Simulation summary

1. BiIn2SbTe4 (P2/m, monoclinic): r2SCAN+rVV10 (remark: may be too low, without LO-TO splitting) ω_max 138 cm^-1
2. BaCuTeF (P4/nmm, tetragonal): r2SCAN with spin–orbit coupling (remark: The undoped crystal's own electrons and holes change the coefficient by 10 μV/K or more up to 10¹⁸ per cm³ at 900 K, and the second set's often at heavier doping and lower temperature too. Those values hang on the gap, and on giving electrons and holes the same relaxation time. r2SCAN usually makes a gap too narrow. HSE06 gives these bands a gap of 1.72 eV) intrinsic conductivity normalised by the relaxation time τ at 600 K 0.00016 ×10¹⁸ per Ω m s, intrinsic conductivity normalised by the relaxation time τ at 900 K 0.0088 ×10¹⁸ per Ω m s